Calculated properties

B2 N1 P1 [#8] by PBE+D3(BJ) => volume 9.6 Å³/atom